Computed values

r²SCAN gives orthorhombic Pt<sub>4</sub>AgSn<sub>5</sub> (510) in Cmcm an E<sub>vac</sub> − E<sub>F</sub> of 4.5 eV.
HSEsol gives Mg16Cd7GeSe8S16 in Pm a calculated band-gap energy of 2.1 eV.